Calculated properties

We ran DFT-r2SCAN on Ni diffusing by the vacancy mechanism in Al (aluminum) (Fm-3m) (on the Al sublattice, in a pair with one Al vacancy) (remark: not checked against measurements) and found that its migration barrier (in all three dimensions) is 1.00 eV, its top of the highest hop in which the guest moves (above the lowest guest-vacancy pair) is 1.00 eV and its solute-vacancy binding energy (positive if they attract) is -0.02 eV.
When a surface Hf atom (bonded to 6 O, and to O of the adsorbate; 1.9 Å below the adsorbate-free surface's top heavy atom; one of 2 alike) beside the adsorbed product of the step Fe(CO)5 → Fe(CO)4* + CO on hydroxylated m-HfO2(-111) with terminal and bridging OH coverages of 2.3 and 2.3 nm⁻² (surface coverage 0.76 nm⁻²) is calculated with r2SCAN ΔSCF on r2SCAN+rVV10 geometries (remark: its lab check passed, but had no case like this; the product may have lower forms; less sure, as electrons probably drifted into a level that the hole pulls down; less sure for a transition metal in a compound), the core-level Hf 4f7/2 binding-energy shift (relative to the substrate's own line) is 0.23 eV and the final-state (screening) part of the Hf 4f7/2 shift (relative to the substrate's own line) is 0.09 eV.